Simulation summary

GGA-PBE run on Ga3AlSb4 (space group Pm) finished: length of lattice vector a = 10.47 Å, b lattice parameter = 4.393 Å, lattice constant c = 10.48 Å
GGA-PBEsol run on IrO2 (iridium(IV) oxide) (space group Cmmm, orthorhombic), neutral V_O center (site 1 of 2), under +1% of biaxial strain in the (110) plane, 24-atom cell, O-rich finished: defect formation energy = 3.7 eV